Calculations on ScHf7B8C4 [#160] with DFT (r2SCAN) yield a theoretical density of 10.82 g/cc, an energy relative to competing phases of 38 meV atom⁻¹, an atomisation energy per atom of 7.45 eV/atom and a N(E_F) of 0.10 per eV per atom.
Calculations on Mg8Cu2AgIn3 [#123] with DFT (r2SCAN) yield a theoretical density of 4.65 g/cc, an energy relative to competing phases of 29 meV atom⁻¹, an atomisation energy per atom of 2.36 eV/atom and a N(E_F) of 0.33 per eV per atom.
Calculations on molybdenum trioxide [#173] with r2SCAN+U yield a theoretical density of 4.90 g/cc and an energy relative to competing phases of 52 meV atom⁻¹. When MoO3 (Pnma) is measured, the density is 4.7 g/cm³ (given as relative density).
Calculations on CuBS2 [Pna21] with DFT (r2SCAN) yield a theoretical density of 4.07 g/cc, an energy relative to competing phases of -12 meV atom⁻¹ and an atomisation energy per atom of 4.44 eV/atom.